Simulation summary

| formula | space group | method | remark | calculated band gap [eV] |
|---|---|---|---|---|
| orthorhombic Cu$_2$CdSnSe$_2$Te$_2$ | #42 | HSE06 | doubtful | 0.53 |
| Hf2N | P-3m1 | SCAN | - | 0.00 |
| trigonal ScIn$_3$Ga$_2$N$_6$ | #156 | PBEsol | - | 0.69 |
| monoclinic mercuric cyanamide | #14 | DD-RSH-CAM | - | 4.01 |